Q: What does DFT (PBEsol) give for Th2Bi2AsSe (space group P4mm)?
A: The density is 10.58 g/cm³ and the states at Fermi level is 0.26 per eV per atom.